First-principles data

Fe2RhAu2 (I4/mmm, #139) by r2SCAN meta-GGA -> density 13.51 g/cm³, cohesive energy 4.33 eV/atom, states at Fermi level 0.664 per eV per atom
YMnFeO4 (P21/c) by HSE06 hybrid DFT -> formation energy -2.52 eV per atom